When an O atom (bonded to 4 Zn; 2.94 Å from the defect) at an O vacancy (charge 0; the missing O was bonded to 4 Zn; nearest metals Zn at 1.5 Å, Zn at 1.5 Å, Zn at 1.9 Å, Zn at 2.4 Å and Zn at 3.4 Å) in amorphous gallium-zinc oxide (1:5 Ga:Zn) is calculated with HSE06 on r2SCAN geometries (remark: such values missed their lab check; a learned potential made the glass), the C_Q (e²qQ/h) of ¹⁷O is 1.84 MHz.
We ran rev-vdW-DF2 on the band of the bend of OH bonded to Si (mixed with the Si-O stretch of OH bonded to Si; the highest in wavenumber of 3 such; one mode per cell) at the reacting site after the step O-H* + O-MoCl4* → (O)2MoCl3* + HCl (earlier: MoCl5 binds at O-H and loses Cl as HCl) on amorphous SiO₂ with a surface OH density of 4.1 nm⁻² (1.5 nm² surface cell) (remark: not checked against measurements; one small patch, and a learned potential made the glass; another conformer than in r2SCAN+rVV10; the product may have lower forms) and found that its infrared intensity per cell for polarization perpendicular to the surface is 20 km/mol.
When an O atom (bonded to 1 In and 2 Ga; 3.97 Å from the defect) at an O vacancy with one H 2.3 Å away (charge -1; as H on metal; the missing O was bonded to 1 In and 3 Ga; the metals nearest to the vacant site are Ga at 1.6 Å, Ga at 1.7 Å, Ga at 2.3 Å, In at 2.7 Å and Ga at 3.3 Å) in amorphous indium-gallium oxide (1:2 In:Ga) is calculated with HSE06 on r2SCAN geometries (remark: such values missed their lab check; a learned potential made the glass; metals trap two of the electrons, and in HSE06 such forms are almost never as stable as charge +1), the C_Q (e²qQ/h) of ¹⁷O is -5.60 MHz.
We ran r2SCAN on r2SCAN+rVV10 geometries on the reaction Ge-Se + H2S → Ge-SH + H-Se of one molecule with one Ge-Se bond in amorphous GeSe2 (at one 2.39 Å bond picked as typical, with the attacked Ge bonded to 4 Se, and the leaving Se to 2 Ge at an angle of 80° to the bond) (remark: not checked against measurements; a learned potential made the glass) and found that its relative energy ΔE of the reactant complex (free gas + empty glass = 0) is 0.71 eV.
When an O atom (bonded to 3 Ga at 1.85 to 1.91 Å) in amorphous multicomponent oxide with In, Ga and Zn cations in a mole ratio of 1:4:1 (pristine, quenched model 8) is calculated with LAK on r2SCAN geometries (remark: such values missed their lab check; a learned potential made the glass), the C_Q (e²qQ/h) of ¹⁷O is 4.44 MHz.
We ran HSE06 on Fe incorporated on the Ga sublattice paired with Li incorporated on the Ga sublattice in hexagonal gallium(III) nitride (charge -2, spin 5/2, about Cs symmetry, nucleus: Li with 4 N at 2.03 to 2.08 Å, part of the defect, 3.13 Å from the atom with the most spin) and found that its ⁷Li Fermi contact coupling A_iso is 0.78 MHz, its lithium-7 axial hyperfine parameter (A∥ − a_iso)/2 is 0.95 MHz, its e²qQ/h for ⁷Li is -0.05 MHz, its spin-up minus spin-down electron count in the atom's Voronoi cell is 0.009 electrons and its net p-electron spin within the atom's projector augmented-wave sphere is 0.001 electrons.
When Bi incorporated on the Ga sublattice in cubic gallium(III) arsenide (charge 0, atom: As with 3 Ga at 2.42 to 2.43 Å and 1 Bi at 2.79 Å, 2.8 Å from the defect) is calculated with r2SCAN, the net Bader charge on As in the ground state is -0.69 e and the Bader charge difference Δq of As (defective minus pristine crystal) is -0.02 e.
We ran r2SCAN-D4/SMD//B3LYP-D4 on hydrolytic Zr–N bond cleavage with H₃O⁺ in acidic aqueous solution (oxidised zirconium nitride surface modelled as a ZrF₃-NHZr(OH)₃ cluster) (3 extra explicit H2O, [etchant] = 1 M, hydrolysis pathway) (remark: this method missed its lab check; includes the metal's uptake of water; the metal may hold too few waters; forms with a further bridge, which can be much lower, were left out) and found that its Gibbs free energy of the reactant complex relative to the separated reactants at 25 °C is -177.9 kJ mol⁻¹ and its Gibbs energy of the transition state relative to the separated reactants (Zr-N breaking and H transfer, 25 °C) is -117.8 kJ mol⁻¹.
We ran DD-PBE0 on r2SCAN geometries on an interstitial cobalt impurity in amorphous hydrogenated silicon-rich nitride (SiN:H, 13% H) (total charge +1, sample mean over the set of cells) (remark: not checked against measurements; the glass is a bond-switching model; an electronic state is unsure) and found that its overall barrier to travel 10 Å from the most stable position is 2.12 eV.
We ran HSE06 on r2SCAN geometries on an O atom (bonded to 3 Ga; 2.76 Å from the defect) at an O vacancy (charge +2; the missing O was bonded to 3 Ga; nearest metals Ga at 2.2 Å, Ga at 2.5 Å, Ga at 2.5 Å, Ga at 3.0 Å and Ga at 3.6 Å) in Ga₂O₃ with an amorphous structure (remark: such values missed their lab check; a learned potential made the glass; the sign means little, as η is near 1) and found that its C_Q (e²qQ/h) of ¹⁷O is -5.81 MHz.
When the ligand transfer F* + AlCl3 → Cl* + AlFCl2, which hands Cl to a top Si atom (originally bonded to 3 N and 1 F) on β-Si₃N₄(0001) slab whose surface carries 6.0 F atoms and 6.0 NH species per nm² (1.50 nm² supercell) is calculated with HSE06-D3(BJ)//r2SCAN+rVV10 (remark: r2SCAN+rVV10 missed its lab check on barriers; a higher saddle may lie on the way; the saddle covers only part of the step; the saddle may be that of another motion), the ΔE‡ relative to the adsorbed state is 0.98 eV, the transition state energy with respect to the separated reactants is -0.15 eV, the barrier for the reverse step, starting from the adsorbed products is 0.67 eV and the maximum energy climb along the path through desorption, from any state to a later one is 1.46 eV.
When an O dangling bond (backed by three Hf) with F in place of the O near the interface of amorphous HfO2 on monolayer WS2 (depth in a-HfO₂ = 1.9 Å, relative to interface 1) is calculated with HSE06+D3(BJ) (remark: one site in one model; not checked against measurements), the passivation reaction energy (negative if exothermic) exchanging atoms with F2 molecules and O2 molecules (Fermi level at mid-gap of monolayer WS2) is -1.84 eV.
When a Hf atom (bonded to 6 O at 2.05 to 2.43 Å and 1 N at 2.09 Å; bonded to the added N; 2.8 Å into the orthorhombic Hf0.5Zr0.5O2 from the electrode's outer plane that the polarization points towards) at N on O's site (1.5 Å outside the electrode's outer plane that the polarization points towards) in a stack of orthorhombic Hf₀.₅Zr₀.₅O₂ thin film between (111)-oriented TiN electrodes, with 5.6 additional oxygen atoms per square nanometer is calculated with LAK ΔSCF on r2SCAN geometries (remark: atoms' shifts narrowly missed their lab check; one small model of the interface; the oxide has a head-to-head domain wall; a final state screened by an electron from the metal, up to 1 eV under the poorly screened one; the oxide's binding energies are probably too high), the offset of the solid's Fermi-referenced Hf 4f binding energy from the vacuum-referenced Hf 4f ionization energy of gaseous HfF₄ is -8.40 eV.
When an O atom (bonded to 1 Ga and 2 Zn; to 2 Ga and 2 Zn without the defect; 2.45 Å from the defect) at an O vacancy (charge 0; the missing O was bonded to 2 Ga and 2 Zn; nearest metals Zn at 1.6 Å, Zn at 1.6 Å, Ga at 1.9 Å, Ga at 2.5 Å and Ga at 3.5 Å) in amorphous Ga-Zn oxide (Ga:Zn = 2:1) is calculated with r2SCAN (remark: such values missed their lab check; a learned potential made the glass), the C_Q (e²qQ/h) of ¹⁷O is 3.07 MHz and the asymmetry ηQ of the quadrupole coupling tensor is 0.86.
When a single Ti adatom at a close-packed step of Ta(110) is calculated with PBEsol (remark: the same calculation in r2SCAN+rVV10 missed its lab check on barriers; functionals disagree on its spin), the hop barrier on the terrace at the top of the step is 0.256 eV, the step-edge diffusion barrier (hopping along the step's foot) is 0.341 eV, the interlayer hopping barrier Ea, upper step edge → lower terrace is 1.455 eV, the additional step-edge barrier for hopping down, taken as descent saddle energy minus terrace saddle energy is 1.149 eV, the energy barrier for an adatom at the upper step edge to descend by exchange with a step-edge atom is 0.612 eV and the step-edge (Ehrlich–Schwoebel) barrier for interlayer exchange, descent saddle minus terrace saddle is 0.305 eV.
When Al incorporated on the Ti sublattice paired with F incorporated on the O sublattice in rutile (titania) (charge -1, spin 1/2, about C1 symmetry, nucleus: O with 3 Ti at 1.88 to 2.04 Å, 2.04 Å from the atom with the most spin, mean of 2 alike) is calculated with HSE06, the isotropic hyperfine interaction with the oxygen-17 nucleus is 5.20 MHz, the electron–nuclear dipolar coupling constant T for ¹⁷O (A∥ = A_iso + 2T) is -2.32 MHz, the oxygen-17 quadrupole coupling constant (QCC) is 1.34 MHz, the asymmetry of the EFG tensor is 0.88, the spin-up minus spin-down electron count in the atom's Voronoi cell is 0.015 electrons and the s-projected spin magnetization within the atom's PAW sphere is -0.001 electrons.